Computed values

Crystal & Space group & Theory & Aggregate compressional wave velocity V$_P$ [km/s] & v$_t$ (polycrystal) [km/s] & Θ$_D$ (elastic) [K] \\
\hline
SnGe$_2$Si$_9$ & Cm, monoclinic & GFN1-xTB (tight binding) & 6.639 & 3.658 & 427.0 \\
Al$_4$BSb$_5$ & Imm2, orthorhombic & PBEsol & 4.789 & 2.706 & 299.4 \\